DFT results

HSE12s predicts that the (110) facet of In1 Nb3 in P4/mmm (film thickness 7.2 Å) has a near-Fermi-level density of states (DOS, window half-width ≈ 0.2 eV) of 0.753 states/eV per atom.
r2SCAN+rVV10 gives MnO in P-62m (remark: doubtful) a spin polarisation of the electronic states near the Fermi level of 71.61 %.
r2SCAN meta-GGA gives the (001) facet of K1 Na1 Se2 Zn1 in C2/c (film thickness 8.1 Å) an IP of 4.80 eV.
DD-r2SCANH gives Te_Br in Br2 Cl4 Cs2 Sn1 in I4/mmm (1 out of 8) (remark: doubtful) a theoretical largest energy gap near the Fermi level of 3.027 eV.
GGA-PBEsol gives Sc_Zn⁰ in Al1 Cu1 Sc1 Zn1 in F4̄3m (32-atom supercell) a near-Fermi-level density of states (DOS, window half-width ≈ 0.4 eV) of 0.398 states/eV per atom.
GGA-PBEsol gives the (110) facet of Nb1 Ta4 W5 in P4/mmm (film thickness 9.1 Å) a surface formation energy of 3.11 J/m^2.
HLE16 gives the (110) facet of Cl2 I1 Rb1 Sn1 in P1̄ (film thickness 9.2 Å) an IP of 7.52 eV.
PBEsol+DMFT predicts that a two-dimensional structure of Nb1 Te8 V3 in R3̄m (1-layer slab) has a largest local d moment surviving at long times in the paramagnet of 1.185 μ_B, a maximum instantaneous local moment of a d shell of 2.189 μ_B and a QP mass enhancement of 2.053.
MGGAC gives the (112̄0) facet of Al1 As3 Ga1 In1 in P3m1 (film thickness 8.2 Å) an IP of 5.80 eV.
HISS gives a (100) film of NbMo2Al8 (about 14 Å thick (on the ordered crystal's own axes)) an E_vac − E_F of 3.70 eV.
MS2 predicts that the (110) facet of rocksalt strontium monosulfide (film thickness 10.6 Å) has a conduction band minimum below the vacuum level of 1.76 eV.
r2SCAN+rVV10 gives Ti_Ta⁰ (3-fold site) in C4 Si2 Ta3 Ti3 in P3̄m1 (48-atom supercell) a near-Fermi-level density of states (DOS, window half-width ≈ 0.4 eV) of 0.315 states/eV per atom.
GGA-PBEsol predicts that the (010) surface of LaScC in Pmmn (9.2 Å film) has a near-Fermi-level density of states (DOS, window half-width ≈ 0.2 eV) of 1.008 states/eV per atom.
PET-OMAD-S (machine-learned potential) predicts that the (112̄0) facet of Ge1 In1 N2 Ti4 in P6̄m2 (film thickness 6.0 Å) has a surface formation energy of 2.05 J/m^2.
GGA-PBEsol gives a two-dimensional structure of copper metagermanate an IP of 6.33 eV.
HSE06 hybrid DFT predicts that the (010) facet of Ni1 Si2 Zr2 in C2/m (film thickness 5.8 Å) has a theoretical bandgap energy of 0.00 eV.